crystal, symmetry, case, functional, calculated bandgap energy [eV]
triclinic C₈H₆BrN₃O₂, "P-1, No. 2", "+2.4% biaxial strain in (001), no Poisson relaxation", HSE06+D3(BJ), 3.91